First-principles data

With r²SCAN+SOC, we obtain for hexagonal Mg$_{3}$La$_{3}$NiPd$_{2}$ (#189) ((10-10) biaxial strain, ε = +2%) a theoretical energy band gap of 0.0 eV.

Calculations on orthorhombic BaPbSn$_{2}$O$_{6}$ (#25) ((010) biaxial strain, ε = -3%) with TPSS yield an electron effective mass m* of 0.26 m_0.

Calculations on orthorhombic Ti$_{6}$MnCo (#69) with r2SCAN meta-GGA yield a unit-cell parameter a of 5.963 Å, a unit-cell parameter b of 5.964 Å, a lattice constant c of 13.52 Å, a ρ of 5.540 g/cm^3 and a mean distance to the closest neighbouring atom of 2.630 Å.

Calculations on cubic SrSiO$_{3}$ (strontium metasilicate) (#221) ((001) biaxial strain, ε = -1.5%) with HSE06 hybrid DFT yield a theoretical energy band gap of 5.0 eV.

Calculations on hexagonal Cu$_{3}$Bi (#194) with DFT (PBEsol) yield a N(E) within ~0.2 eV of E$_{F}$ of 0.300 states/eV per atom.

With optPBE-vdW, we obtain for monoclinic PbAs (#12) a N(E) within ~0.4 eV of E$_{F}$ of 0.262 states/eV per atom.

With r2SCAN meta-GGA, we obtain for rhombohedral BaZrPI (#160) a theoretical energy band gap of 0.0 eV.

With TPSS, we obtain for HgIn4P4Te (R3m) a theoretical energy band gap of 0.0 eV.

Calculations on rhombohedral ordered Mg$_{0.75}$Hg$_{0.25}$S$_{0.5}$Se$_{0.5}$ (#160) with HSE06 hybrid DFT yield a theoretical E$_{g}$^dir of 2.150 eV.

With optB88-vdW, we obtain for hexagonal TiTe (titanium(II) telluride) (#187) a formation energy per atom of -0.6 eV/atom.

Calculations on hexagonal W$_{2}$Fe$_{3}$Sb (#194) with r2SCAN meta-GGA yield a N(E) within ~0.4 eV of E$_{F}$ of 0.584 states/eV per atom, a spin polarisation in the vicinity of the Fermi level of -12.14 % and a largest local spin magnetic moment μ$_{spin}$ of 2.658 Bohr magnetons.

Calculations on trigonal WInO$_{4}$ (#164) ((10-10) biaxial strain, ε = -3%) with HSE06 hybrid DFT yield a lattice constant c of 7.344 Å, a ρ of 5.509 g/cm^3, a mean distance to the closest neighbouring atom of 1.888 Å, a shortest bond length from W to its first coordination sphere of 1.736 Å, a maximum first-shell bond length around tungsten of 1.795 Å and a strain component in the direction normal to (10-10) of 2.002 %.

With r2SCAN meta-GGA, we obtain for tetragonal Rh2UGe2 (#139) a N(E) within ~0.4 eV of E$_{F}$ of 0.768 states/eV per atom, a spin polarisation in the vicinity of the Fermi level of 25.91 % and a largest local spin magnetic moment μ$_{spin}$ of 2.482 Bohr magnetons.

With DFT (PBEsol), we obtain for Si3As4 (P-43m) a bulk elastic modulus of 64 GPa.

With DFT (PBEsol), we obtain for orthorhombic Ir$_{2}$AgPt$_{3}$Ni$_{2}$Al$_{8}$ (#38) a volume of 14 Å^3/atom.

Calculations on an ultrathin sheet of ordered TiS$_{0.5}$Se$_{1.5}$ with DFT (PBEsol) yield a vacuum work function of 5.4 eV.

With r2SCAN meta-GGA, we obtain for hexagonal CaAgBi (#186) (at 4 gigapascals) a volume of 25 Å^3/atom.

Calculations on YRhC (P42/mmc) with HSE12s yield a bulk elastic modulus of 148 GPa.

Calculations on rhombohedral CsLaS$_{2}$ (#166) ((11-20) biaxial strain, ε = +1.6%) with r2SCAN meta-GGA yield a lattice constant c of 24.64 Å, a ρ of 4.148 g/cm^3, a mean distance to the closest neighbouring atom of 3.093 Å, a shortest bond length from La to its first coordination sphere of 2.928 Å, a maximum first-shell bond length around lanthanum of 2.957 Å and a strain component in the direction normal to (11-20) of -0.962 %. Experimentally, unstrained CsLaS2 (α-NaFeO2 type, R-3m) has a = 4.306, c = 24.08 Å (X-ray diffraction).

Calculations on TaW3Se8 (Imm2) (+0.5% uniaxial strain along [100]) with rev-vdW-DF2 yield a N(E) within ~0.4 eV of E$_{F}$ of 0.306 states/eV per atom, a strain energy of 0.231 meV atom⁻¹ and a σ (uniaxial, tension positive) of 0.833 GPa.

Calculations on cubic ReFeCoGe (#216) with DFT (PBEsol) (remark: without LO-TO splitting) yield an ω$_{max}$(Γ) of 222 1/cm.

Calculations on Ru3Co2Si5 (R-3m) with N12 (remark: doubtful: it includes the strain energy of another functional's geometry) yield a formation energy per atom of -0.7 eV/atom.

With r2SCAN meta-GGA, we obtain for monoclinic PbGe$_{3}$Si$_{14}$C$_{2}$ (#6) ((100) biaxial strain, ε = +1%) a unit-cell parameter a of 6.534 Å, a unit-cell parameter b of 3.834 Å, a lattice constant c of 15.87 Å, a ρ of 3.552 g/cm^3, a mean distance to the closest neighbouring atom of 2.251 Å and a shortest bond length from Ge to its first coordination sphere of 2.261 Å.

With r²SCAN-L, we obtain for 1T-palladium diselenide ([1-100] axis strained uniaxially by +2%) a N(E) within ~0.2 eV of E$_{F}$ of 0.403 states/eV per atom, a Fermi-surface average of v$_{F}$ of 4.705 10⁵ m/s, a strain energy of 2.195 meV atom⁻¹ and a σ (uniaxial, tension positive) of 1.738 GPa.

Calculations on tetragonal ScCr$_{2}$Ge$_{2}$ (#139) ((001) biaxial strain, ε = -1.5%) with HSEsol yield a magnetic moment of 0.0 μB per atom.

With HSE06 hybrid DFT, we obtain for hexagonal HfNi$_{7}$ (#187) (remark: doubtful: the cell isn't fully relaxed) a formation energy per atom of -0.1 eV/atom.

With PBEsol+DMFT, we obtain for Hf4ZrCo5 (P4/mmm) a largest screened d-shell local moment in the paramagnetic phase of 0.581 Bohr magnetons, a maximum equal-time d-shell moment of 1.530 Bohr magnetons and a m*/m$_{band}$ of 1.792.

With MACE-MPA-0 (machine-learned potential), we obtain for rhombohedral HfSeI$_{2}$ (#160) a minimum optical phonon frequency ω$_{min}$ at the Γ point (imaginary modes negative) of 69.52 1/cm.

With HSE06 hybrid DFT, we obtain for ε-dititanium nitride ((100) biaxial strain, ε = +2.4%) a strain energy of 16.12 meV atom⁻¹ and an average of the two in-plane principal stresses (tension taken as positive) of 8.738 GPa.

Calculations on tetragonal Cs$_{2}$LiLuI$_{6}$ (#139) with DFT (PBEsol) yield a volume of 40 Å^3/atom.

With r²SCAN+D3(BJ), we obtain for CH3N3O2S (P-1) (+1% uniaxial strain along [001]) (remark: doubtful) a harmonic mean of the directional hole effective masses of 4.630 m_0.

With PET-OMAD-S (machine-learned potential), we obtain for BaTl2O4 (Cmcm) (+1.5% uniaxial strain along [001]) a strain energy of 1.001 meV atom⁻¹ and a σ (uniaxial, tension positive) of 1.356 GPa.